Computed values

Formula & Space group & Case & Functional & Result \\
\hline
hexagonal GaN & - & substitutional rhenium on the gallium site (Re(Ga)), charge +2, spin 1, about C3v symmetry, nucleus: N with 4 Ga at 1.93 to 1.96 Å, 3.77 Å from the atom with the most spin, mean of 6 alike & DD-PBE0 on HSE06 geometries & isotropic ¹⁴N hyperfine coupling a 0.77 MHz; axial ¹⁴N hyperfine coupling b (A∥ = a + 2b) 0.15 MHz; net spin on the atom (in its Voronoi cell) 0.005 electrons \\
w-AlN & - & substitutional titanium on the aluminum site (Ti(Al)), charge 0, spin 1/2, about Cs symmetry, nucleus: N with 3 Al at 1.87 to 1.88 Å and 1 Ti at 2.06 Å, 2.06 Å from the atom with the most spin & DD-PBE0 on HSE06 geometries & isotropic ¹⁴N hyperfine coupling a -3.03 MHz; axial ¹⁴N hyperfine coupling b (A∥ = a + 2b) 1.17 MHz; quadrupole coupling eQVzz/h of ¹⁴N 0.38 MHz; net spin on the atom (in its Voronoi cell) 0.026 electrons \\
h-BN & - & substitutional beryllium on the boron site next to substitutional silicon on the boron site (Be(B)–Si(B)), at the measured lattice, charge +1, spin 1/2, about C1 symmetry, nucleus: N with 3 B at 1.43 to 1.46 Å, 2.44 Å from the atom with the most spin & DD-PBE0 on HSE06 geometries & isotropic ¹⁴N hyperfine coupling a 1.88 MHz; axial ¹⁴N hyperfine coupling b (A∥ = a + 2b) 2.58 MHz; quadrupole coupling eQVzz/h of ¹⁴N -0.50 MHz; net spin on the atom (in its Voronoi cell) 0.050 electrons \\
β-Si₃N₄ & P6₃/m & substitutional mercury on the silicon site (Hg(Si)), charge -1, spin 1/2, about Cs symmetry, nucleus: N with 2 Si at 1.68 to 1.69 Å and 1 Hg at 2.16 Å, with the most spin & PBEsol on HSE06 geometries & isotropic ¹⁴N hyperfine coupling a 20.1 MHz; axial ¹⁴N hyperfine coupling b (A∥ = a + 2b) 17.6 MHz; quadrupole coupling eQVzz/h of ¹⁴N 3.73 MHz; net spin on the atom (in its Voronoi cell) 0.346 electrons \\